{"compound": "TaCo4Al", "space_group": "#164", "system": "ISPIN = 1", "method": "r²SCAN", "density of states within about 0.4 eV of the Fermi level [states/eV per atom]": 1.259}
{"compound": "ordered Hf0.25Zr0.5Ti0.25Se2", "space_group": "#160", "system": "P = 4 GPa", "method": "SCAN", "remark": "doubtful: the average over energy may be far from the value at the Fermi level itself, and can even change the other way", "density of states within about 0.4 eV of the Fermi level [states/eV per atom]": 0.346}
{"compound": "Re4S5Se3", "space_group": "P3m1", "method": "PBE+D3(BJ)", "density of states within about 0.4 eV of the Fermi level [states/eV per atom]": 0.756}
{"compound": "NbCu5", "space_group": "#167", "method": "WC", "density of states within about 0.4 eV of the Fermi level [states/eV per atom]": 0.570}
{"compound": "Re4S4SeTe3", "space_group": "Pm", "method": "r²SCAN+D3(BJ)", "density of states within about 0.4 eV of the Fermi level [states/eV per atom]": 0.270}
{"compound": "Co3NiSi8", "space_group": "#12", "system": "biaxial ε_∥ = +2.4%, (100) plane", "method": "GGA-PBE", "density of states within about 0.4 eV of the Fermi level [states/eV per atom]": 0.300, "mean in-plane stress, positive in tension [GPa]": 7.261}
{"compound": "tetragonal Mo5Si3", "space_group": "I4/mcm", "system": "+1% biaxial strain in the (001) plane", "method": "GGA-PBEsol", "density of states within about 0.4 eV of the Fermi level [states/eV per atom]": 0.628, "energy relative to the unstrained cell [meV/atom]": 4.463, "mean in-plane stress, positive in tension [GPa]": 5.079}
{"compound": "CaNi4O8", "space_group": "#166", "system": "biaxial ε_∥ = -1.2%, (0001) plane", "method": "GGA-PBE", "remark": "doubtful", "density of states within about 0.4 eV of the Fermi level [states/eV per atom]": 0.505, "spin polarisation near the Fermi level [%]": 40.16}
{"compound": "Zr2Ti4NbN7", "space_group": "R-3m", "system": "+0.5% biaxial strain in the (0001) plane", "method": "WC", "density of states within about 0.4 eV of the Fermi level [states/eV per atom]": 0.409}
{"compound": "Co3Ni4Ge4", "space_group": "#156", "method": "GGA-PBEsol", "density of states within about 0.4 eV of the Fermi level [states/eV per atom]": 0.838}
{"compound": "IrNi", "space_group": "#166", "method": "GGA-PBEsol", "density of states within about 0.4 eV of the Fermi level [states/eV per atom]": 1.471}
{"compound": "TaMo3S7Te", "space_group": "Cm", "system": "-1.5% biaxial strain in the (100) plane, other dimensions held", "method": "vdW-DF-cx", "remark": "doubtful", "density of states within about 0.4 eV of the Fermi level [states/eV per atom]": 0.277}